SevenNet-l3i5+D3(BJ) (machine-learned potential) run on O2SnSr in P4mm (remark: doubtful: it relaxed to a cell whose proportions differ from the given one's by over 8%) finished: ΔH_f = -2.01 eV per atom
PBEsol run on AgAlSTe in R3m finished: ΔH_f = -0.37 eV per atom
PET-OMat-S (machine-learned potential) run on Hf3N4 in I-43d finished: ΔH_f = -1.56 eV per atom
PBE run on Co5Pd3 in P-6m2 finished: ΔH_f = 0.07 eV per atom
r²SCAN+D3(BJ) run on Al2Ga3InN6 in P3m1 (remark: doubtful: it includes the strain energy of another functional's geometry) finished: ΔH_f = -0.84 eV per atom
PBEsol run on N2VW in Pmm2 finished: ΔH_f = -0.91 eV per atom
PBE+U run on Mn2O5Sr3 in Immm finished: ΔH_f = -2.54 eV per atom
SevenNet-0 (machine-learned potential) run on InSb in Cmcm (remark: doubtful) finished: ΔH_f = -0.03 eV per atom; vs experiment: InSb (cubic, F-43m): formation enthalpy -30.5 kJ/mol (298 K)
r2SCAN run on CNNb2 in Imma finished: ΔH_f = -0.97 eV per atom
PBEsol run on ordered Mg0.5Cd0.5Se in P63mc (remark: doubtful: it includes the strain energy of another functional's geometry) finished: ΔH_f = -0.88 eV per atom
PBE+D3(BJ) run on CdFHgSb in P-6m2 finished: ΔH_f = -0.55 eV per atom
r2SCAN run on V2WCN2 in Pm finished: ΔH_f = -0.69 eV per atom
r2SCAN run on TaAs in I41md finished: ΔH_f = -0.63 eV per atom
PBE run on Ag2NbO6Ta in R-3 finished: ΔH_f = -1.91 eV per atom
WC run on GeK2O4Pb in C2 finished: ΔH_f = -1.58 eV per atom
PBEsol run on AsNPbV in P3m1 (remark: doubtful: it includes the strain energy of another functional's geometry) finished: ΔH_f = -0.21 eV per atom
RPBE run on MgAlCH in P4/mmm finished: ΔH_f = 0.14 eV per atom
MACE-MPA-0 (machine-learned potential) run on RhAl7 in Pmmm finished: ΔH_f = -0.25 eV per atom
PBEsol run on AlPS4 in I-4 finished: ΔH_f = -0.58 eV per atom
SevenNet-l3i5 (machine-learned potential) run on NbAl2 in Fm-3m finished: ΔH_f = 0.47 eV per atom
PBE run on GeO2 in Fm-3m finished: ΔH_f = -0.95 eV per atom; vs experiment: GeO2 (hexagonal, P3121): formation enthalpy -132.2 kcal/mol, or -1.911 eV/atom (298 K)
PBE run on AlO4Ta in P2/c (remark: doubtful: it includes the strain energy of another functional's geometry) finished: ΔH_f = -2.87 eV per atom
PBEsol run on HfO3Sn in I4/m finished: ΔH_f = -2.58 eV per atom
PBEsol run on Mo5N6Ta in C2/m finished: ΔH_f = -0.73 eV per atom